{"compound": "HfTiGaC", "space_group": "P-3m1, no. 164", "method": "optB88-vdW", "remark": "doubtful: it includes the strain energy of another functional's geometry", "enthalpy of formation [eV atom⁻¹]": -0.8}
{"compound": "Na3Ta2BiO9", "space_group": "P-3m1", "method": "HSE12", "computed bandgap energy [eV]": 4.1}
{"compound": "TaWGe₂Si₂", "space_group": "Cmmm, no. 65", "method": "DFT-r2SCAN", "volume per atom [Å^3/atom]": 15}
{"compound": "Hf₂InN", "space_group": "R3m, no. 160", "method": "LAK", "near-Fermi-level density of states (DOS, window half-width ≈ 0.2 eV) [states/eV per atom]": 0.342, "average electron speed at the Fermi level [10⁵ m/s]": 5.405}
{"compound": "CuIn", "space_group": "P6₃/mmc, no. 194", "method": "DFT-r2SCAN", "lattice parameter a [Å]": 4.176, "lattice parameter c [Å]": 4.925, "density [g cm⁻³]": 7.963, "nearest-neighbor distance averaged over all atoms [Å]": 2.585, "minimum first-shell distance around Cu [Å]": 2.462, "d_max from Cu to its first coordination shell [Å]": 2.707}
{"compound": "KNa2Sb", "space_group": "Fm-3m", "method": "DFT-PBEsol", "volume per atom [Å^3/atom]": 28}
{"compound": "B2AsSb", "space_group": "P-4m2", "method": "DFT-HSE06", "computed bandgap energy [eV]": 1.4}
{"compound": "NiCo₂SiGe", "space_group": "P-6m2, no. 187", "method": "PET-OMat-S (machine-learned potential)", "compression modulus [GPa]": 182}
{"compound": "CoAl₇", "space_group": "P2/m, no. 10", "system": "with the lattice vectors of AgAl₇", "method": "DFT-HSE06", "near-Fermi-level density of states (DOS, window half-width ≈ 0.2 eV) [states/eV per atom]": 0.383}
{"compound": "MgIrZn", "space_group": "I4mm, no. 107", "method": "DFT (LDA)", "near-Fermi-level density of states (DOS, window half-width ≈ 0.2 eV) [states/eV per atom]": 0.248, "average electron speed at the Fermi level [10⁵ m/s]": 7.626, "direction-averaged ωp [eV]": 5.176, "in-plane Drude plasma frequency [eV]": 4.704, "ωp ∥ c [eV]": 6.010, "direction-averaged ρλ [10⁻¹⁶ Ω m²]": 14.33}
{"compound": "ordered Cd₀.₂Zn₀.₈Te", "space_group": "R3m, no. 160", "method": "TPSS", "CBM effective mass [m0]": 0.09}
{"compound": "Sc₄AsN₃", "space_group": "Pm-3m, no. 221", "method": "r2SCAN-L", "volume per atom [Å^3/atom]": 14}
{"compound": "LaOsSi3", "space_group": "I4mm", "system": "-1% biaxial strain in the (001) plane", "method": "WC", "near-Fermi-level density of states (DOS, window half-width ≈ 0.2 eV) [states/eV per atom]": 0.371}
{"compound": "ordered Mg₀.₅Cd₀.₅S₀.₅Se₀.₅", "space_group": "P3m1, no. 156", "system": "1 GPa", "method": "DFT-PBEsol", "volume per atom [Å^3/atom]": 25}
{"compound": "TaS₂", "space_group": "R-3m, no. 166", "system": "-2.4% (0001) biaxial strain, out-of-plane dimension fixed", "method": "rVV10", "softest optical mode frequency at q = 0 (negative if unstable) [cm^-1]": 217.1}
{"compound": "Ba₂SeS₂", "space_group": "C2/m, no. 12", "method": "rVV10", "remark": "doubtful: it includes the strain energy of another functional's geometry", "Ba₂Se₃–Ba₂S₃ mixing energy (P-1 endmembers as reference) [meV atom⁻¹]": -38.65}